First-principles data

Within DFT-r2SCAN, Cu5Mg2Zn5 (Pmmm, No. 47) is found to have a mean Bader charge (Mg) of 1.58 e, a mean Bader charge (Cu) of -0.51 e and a mean Bader charge (Zn) of -0.13 e.

Within r2SCAN+rVV10, BaRh (R-3m) is found to have a mean Bader charge (Ba) of 0.86 e and a mean Bader charge (Rh) of -0.86 e.